Computed values

Crystal & Space group & System & Functional & Result \\
\hline
IrCo$_{2}$ & P$\bar{3}$m1 & point defect Ni$_{\mathrm{Ir}}$, doped with 25% nickel and biaxially strained by -0.8% in the (0001) plane & WC & mean density of states in a window of roughly ±0.4 eV centred on E$_{F}$ 1.120 states/eV per atom; spin polarization near E$_{F}$ -25.18 %; net spin magnetic moment per cell 13.78 Bohr magnetons; maximum site-projected spin moment 1.733 Bohr magnetons \\
Fe$_{2}$As & P4/nmm & point defect Ni$_{\mathrm{Fe}}$ (12-fold site), 1 of 16 replaced & DFT-r2SCAN & mean density of states in a window of roughly ±0.4 eV centred on E$_{F}$ 0.581 states/eV per atom; spin polarization near E$_{F}$ -32.91 %; net spin magnetic moment per cell 41.64 Bohr magnetons; maximum site-projected spin moment 2.954 Bohr magnetons \\
Si2CGe & P3m1 & - & GFN1-xTB (tight binding) & mean density of states in a window of roughly ±0.4 eV centred on E$_{F}$ 0.089 states/eV per atom \\
Hf$_{3}$NbC$_{4}$ & R$\bar{3}$m & point defect S$_{\mathrm{C}}$ (next to 6 Hf), 1 of 16 replaced & AM05 & mean density of states in a window of roughly ±0.4 eV centred on E$_{F}$ 0.222 states/eV per atom \\